r2SCAN predicts that KNa2CuO2 (I4mm) has an energy of formation of -1.23 eV per atom. HSE06 predicts that KBaNbS4 (Pnma) has a calculated least direct gap of 2.97 eV. r2SCAN gives KAg4Te3 (P4/mmm) a bulk modulus of 31 GPa. DD-RSH-CAM predicts that Sc2TiO5 (Cmcm) has a calculated band gap of 6.50 eV. r²SCAN+rVV10 gives Pb3(BO3)2 (P-1) a calculated band gap of 2.63 eV. HSE06 predicts that 1T-platinum disulphide has a calculated band gap of 0.79 eV. In the lab, it shows a band gap of 0.95 eV (layer-type structure). r²SCAN+rVV10 gives NaHoTe2 (R-3m) a bulk modulus of 35 GPa. a learned potential (on structures that it relaxed and DFT didn't) gives Hf2BN (Cmcm) (ion: N, by: vacancy, directions: 1) a migration barrier for N by vacancies along the easiest path, by a learned potential of 2.28 eV. r2SCAN gives a TiNbOs(131) slab (Cmcm) an adsorption energy of F by r2SCAN of -2.375 eV. r2SCAN gives TaRu4Zn3 (P4/mmm) (spin-paired calculation) a volume of 13.9 Å³ per atom. r2SCAN predicts that LaTiGe3 (P6_3/mmc) has a shear modulus of 68 GPa and a Young's modulus of 164 GPa. HSE06 gives CuPd(CN)4 (Cmcm) a calculated band gap of 3.92 eV. r²SCAN+rVV10 predicts that an YNiGa(201) slab (Pnma) (spin-paired calculation) has a work function of 3.57 eV. r2SCAN gives a neutral vacancy on the N sublattice (VN) in ScZr6N8 (Fm-3m) (N-rich limit) a defect formation energy of 3.48 eV. r²SCAN+rVV10 predicts that CuCdIn4 (I422) has an energy of formation of 0.04 eV per atom. PBEsol gives CuAl35As36 (P-3m1) a volume of 17.9 Å³ per atom.